| Formula | Space group | Method | Result |
|---|---|---|---|
| PuBrF | P4/nmm | r2SCAN+U | closest Pu–F contact distance 2.56 Å; closest Pu–Br contact distance 3.18 Å |
| Tl₂AgVS₄ | C2/c | r2SCAN+rVV10 | closest V–S contact distance 2.16 Å; closest Ag–S contact distance 2.52 Å; closest Tl–S contact distance 3.07 Å |